Crystal & Symmetry & Method & Crystallographic density Dx [g/cm³] & Formation energy with respect to competing phases [meV atom⁻¹] & Total density of states (TDOS) at EF [per eV per atom] \\
\hline
HoNiGe3 & No. 65 & DFT-r2SCAN & 8.32 & -14 & 0.25 \\